| crystal | system | theory | remark | shift in adsorption energy vs. the clean surface (positive if weaker) [eV] |
|---|---|---|---|---|
| atomic H on CO-precovered Ru(10-15) (5.9 CO/nm²) | A = 1.69 nm² | RPBE//rev-vdW-DF2 | the same calculation in rev-vdW-DF2 missed its lab check on clean surfaces; the clean surface's cell may differ in width | 0.10 |